formula  system  functional  remark  binding energy (positive if bound) relative to interstitial F 3.2 Å into the amorphous SiO2 (Fermi level at the CBM of 4H-SiC) [eV]
F-decorated V_O near the interface of SiO2 on the polar faces of 4H-polytype SiC  2.6 Å into the amorphous SiO2 from interface 1, the Si face, (0001), of 4H-SiC against SiO2  r²SCAN  one site in one model; the passivant doesn't stay bonded at the defect; not checked against measurements  2.01